{"compound": "monoclinic Mo2VSe5Te", "space_group": "Cm, monoclinic", "method": "PBEsol+DMFT", "largest paramagnetic-state d-shell local moment at long times [μB]": 0.455, "max. d-shell μ_inst [μB]": 1.873, "mass enhancement factor": 1.351}
{"compound": "tetragonal PdAu6Cu", "space_group": "P4/mmm, tetragonal", "system": "neutral interstitial copper, 32-atom cell", "method": "DFT-HSE06", "electronic DOS in a window of about ±0.4 eV centered on the Fermi energy [states/eV per atom]": 0.233}
{"compound": "monoclinic Sn4S2OSe3Te2", "space_group": "Pm, monoclinic", "method": "DFT-PBEsol", "remark": "doubtful: it includes the strain energy of another functional's geometry", "mixing energy relative to Sn4S3Se3Te2 and Sn4O3Se3Te2 in the Pm structure [meV/atom]": 15.82}
{"compound": "tetragonal NbMnPt14", "space_group": "P4/mmm, tetragonal", "system": "neutral platinum vacancy (site 5 of 5), 32-atom cell", "method": "mBEEF", "remark": "doubtful", "total magnetic moment per cell [μB]": 8.478}
{"compound": "monoclinic Sc8As4S3", "space_group": "C2/m, monoclinic", "system": "neutral scandium vacancy (next to 2 As and 3 S), 30-atom cell", "method": "DFT-r2SCAN", "electronic DOS in a window of about ±0.4 eV centered on the Fermi energy [states/eV per atom]": 0.372}
{"compound": "tetragonal FeIr4Al3", "space_group": "P4/mmm, tetragonal", "system": "neutral iridium vacancy, 32-atom cell", "method": "HSEsol", "electronic DOS in a window of about ±0.4 eV centered on the Fermi energy [states/eV per atom]": 0.126, "DOS spin polarization near EF [%]": 55.41, "total magnetic moment per cell [μB]": 17.26, "largest atomic spin magnetic moment [μB]": 3.671}
{"compound": "hexagonal Y3ZnGa3Ge2", "space_group": "P-62m, hexagonal", "method": "DFT-HSE06", "remark": "doubtful: it includes the strain energy of another functional's geometry", "formation energy [eV atom⁻¹]": -0.70}
{"compound": "cubic Ca4Ag16BiSb3", "space_group": "P-43m, cubic", "method": "r²SCAN+SOC", "electronic DOS in a window of about ±0.4 eV centered on the Fermi energy [states/eV per atom]": 0.340}
{"compound": "PdZnF6", "space_group": "R-3", "system": "(11-20) surface, 7.5 Å film", "method": "r²SCAN+D3(BJ)", "ionization energy [eV]": 8.96}
{"compound": "monoclinic Ti3VO6", "space_group": "Pm, monoclinic", "system": "neutral titanium vacancy (site 2 of 3), 30-atom cell", "method": "DFT-PBEsol", "remark": "doubtful", "average outward relaxation of the first-neighbor shell around the defect [Å]": 0.059, "maximum host-atom displacement [Å]": 0.331}
{"compound": "rhombohedral Ni3Se2", "space_group": "R32", "system": "(10-10) surface, 5.1 Å film", "method": "HSEsol", "calculated VBM–CBM gap [eV]": 0.00}
{"compound": "cubic CuTeSe(110) slab", "space_group": "P213, cubic", "system": "8.9 Å film", "method": "DFT (LDA)", "electron work function [eV]": 5.13}
{"compound": "ScHf2Rh4Zn", "space_group": "R-3m", "method": "DFT-r2SCAN", "unit cell dimension a [Å]": 4.486, "cell parameter along the c axis [Å]": 22.05}
{"compound": "tetragonal NbRu2Fe(110) slab", "space_group": "P4/mmm, tetragonal", "system": "11.0 Å film", "method": "DFT-r2SCAN", "γ_surf [J/m2]": 2.44}
{"compound": "trigonal EuAl2Ge2", "space_group": "P-3m1, trigonal", "system": "neutral aluminum-on-europium antisite, 30-atom cell", "method": "HISS", "electronic DOS in a window of about ±0.4 eV centered on the Fermi energy [states/eV per atom]": 0.119, "DOS spin polarization near EF [%]": 17.38, "total magnetic moment per cell [μB]": 35.34, "largest atomic spin magnetic moment [μB]": 6.962}
{"compound": "monoclinic ScCu9In2", "space_group": "C2/m, monoclinic", "system": "neutral indium vacancy, 36-atom cell", "method": "DFT-r2SCAN", "average outward relaxation of the first-neighbor shell around the defect [Å]": -0.028, "maximum host-atom displacement [Å]": 0.227}